Calculated properties

| formula | symmetry | method | remark | result |
|---|---|---|---|---|
| CdPb₄Te₅ | C2/m | DFT (PBEsol) | doubtful: it relaxed to a cell whose proportions differ from the given one's by over 8% | C13 37.18 GPa; C33 64.67 GPa; C44 25.87 GPa; isotropic Poisson ratio (VRH) 0.315; vL (polycrystal) 2.989 km/s; S-wave velocity of the polycrystalline material 1.553 km/s |
| Sc2SeS | R3m | DFT (PBEsol) | - | C13 68.17 GPa; C33 189.9 GPa; C44 76.92 GPa; isotropic Poisson ratio (VRH) 0.241; vL (polycrystal) 6.372 km/s; S-wave velocity of the polycrystalline material 3.723 km/s |
| NiRh₂ | P3̄m1 | DFT (PBEsol) | - | C13 142.5 GPa; C33 483.9 GPa; C44 129.5 GPa; largest on-site spin moment 0.568 μB; isotropic Poisson ratio (VRH) 0.270; vL (polycrystal) 6.286 km/s |
| InZnAgTi | P4mm | DFT (PBEsol) | - | C13 91.59 GPa; C33 139.6 GPa; C44 60.06 GPa; isotropic Poisson ratio (VRH) 0.322; vL (polycrystal) 4.496 km/s; S-wave velocity of the polycrystalline material 2.303 km/s |
| Al₃Mn | P4₂/mnm | DFT (PBEsol) | - | C13 86.16 GPa; C33 134.1 GPa; C44 102.6 GPa; largest on-site spin moment 0.957 μB; isotropic Poisson ratio (VRH) 0.236; vL (polycrystal) 7.575 km/s |
| Ti5Cr3N8 | P4mm | r2SCAN meta-GGA | - | C13 127.7 GPa; C33 602.1 GPa; C44 166.8 GPa; largest on-site spin moment 2.498 μB; isotropic Poisson ratio (VRH) 0.220 |
| Bi₂S₂Te | R3̄m | rVV10 | - | C13 24.40 GPa; C33 42.55 GPa; C44 24.19 GPa; isotropic Poisson ratio (VRH) 0.268 |
| Ni4Co8Pd3Pt | P3m1 | DFT (PBEsol) | - | C13 135.6 GPa; C33 403.0 GPa; C44 75.54 GPa; largest on-site spin moment 1.802 μB; mixing energy relative to NiCo₂Pd and NiCo₂Pt in the P3m1 structure -1.847 meV per atom; isotropic Poisson ratio (VRH) 0.311 |
| Pd₂BaGe | R3̄m | DFT (PBEsol) | - | C13 37.49 GPa; C33 94.02 GPa; C44 12.95 GPa; isotropic Poisson ratio (VRH) 0.350; vL (polycrystal) 3.564 km/s; S-wave velocity of the polycrystalline material 1.714 km/s |
| CoRu₃V₄ | P4/mmm | DFT (PBEsol) | - | C13 213.6 GPa; C33 329.7 GPa; C44 104.3 GPa; largest on-site spin moment 0.933 μB; isotropic Poisson ratio (VRH) 0.356; vL (polycrystal) 6.340 km/s |
| Y₂TeS | R3m | DFT (PBEsol) | - | C13 62.75 GPa; C33 146.8 GPa; C44 69.50 GPa; isotropic Poisson ratio (VRH) 0.250; vL (polycrystal) 5.068 km/s; S-wave velocity of the polycrystalline material 2.926 km/s |
| Pt₉Fe₂Sc | P4/mmm | DFT (PBEsol) | not the ground state | C13 197.0 GPa; C33 347.6 GPa; C44 125.8 GPa; largest on-site spin moment 3.342 μB; isotropic Poisson ratio (VRH) 0.321 |
| Y₂NO | R3̄m | DFT (PBEsol) | - | C13 101.4 GPa; C33 284.7 GPa; C44 122.1 GPa; isotropic Poisson ratio (VRH) 0.224; vL (polycrystal) 7.141 km/s; S-wave velocity of the polycrystalline material 4.258 km/s |
| LaH₂I | P3̄m1 | rVV10 | - | C13 10.46 GPa; C33 48.01 GPa; C44 9.11 GPa; isotropic Poisson ratio (VRH) 0.263 |
| Al₃GaP₃Sb | R3m | B3LYP | - | C13 32.76 GPa; C33 151.7 GPa; C44 43.08 GPa; isotropic Poisson ratio (VRH) 0.228; calculated Vickers hardness (empirical relation) 7.186 GPa |
| RhWTi₂ | P4/mmm | DFT (PBEsol) | - | C13 145.2 GPa; C33 328.5 GPa; C44 88.63 GPa; isotropic Poisson ratio (VRH) 0.334; vL (polycrystal) 5.438 km/s; S-wave velocity of the polycrystalline material 2.713 km/s |
| Ru2Ni3Cu2 | R-3m | DFT (PBEsol) | - | C13 129.8 GPa; C33 386.3 GPa; C44 85.14 GPa; largest on-site spin moment 0.674 μB; isotropic Poisson ratio (VRH) 0.319; vL (polycrystal) 5.859 km/s |
| AcCsTe₂ | R3̄m | DFT (PBEsol) | - | C13 17.40 GPa; C33 39.85 GPa; C44 16.07 GPa; isotropic Poisson ratio (VRH) 0.273; vL (polycrystal) 2.735 km/s; S-wave velocity of the polycrystalline material 1.529 km/s |
| ZnHg₂MgS₄ | P3m1 | DFT (PBEsol) | - | C13 45.16 GPa; C33 106.5 GPa; C44 16.05 GPa; isotropic Poisson ratio (VRH) 0.364 |
| PdCo₅ | P3̄m1 | DFT (PBEsol) | - | C13 134.7 GPa; C33 421.4 GPa; C44 78.64 GPa; largest on-site spin moment 1.801 μB; isotropic Poisson ratio (VRH) 0.312 |
| CoMn₂V₃ | P4/mmm | DFT (PBEsol) | - | C13 170.9 GPa; C33 396.1 GPa; C44 90.08 GPa; largest on-site spin moment 1.097 μB; isotropic Poisson ratio (VRH) 0.317; vL (polycrystal) 7.102 km/s |
| Cs5AuAs2 | R-3m | DFT (PBEsol) | - | C13 5.70 GPa; C33 40.71 GPa; C44 3.88 GPa; isotropic Poisson ratio (VRH) 0.326; vL (polycrystal) 2.175 km/s; S-wave velocity of the polycrystalline material 1.106 km/s |
| ThOI₂ | R3m | rVV10 | - | C13 11.28 GPa; C33 41.77 GPa; C44 8.21 GPa; isotropic Poisson ratio (VRH) 0.306 |
| Co₃RhLa₂As₄ | P4̄m2 | r2SCAN meta-GGA | - | C13 96.40 GPa; C33 218.3 GPa; C44 80.10 GPa; largest on-site spin moment 1.370 μB; isotropic Poisson ratio (VRH) 0.283 |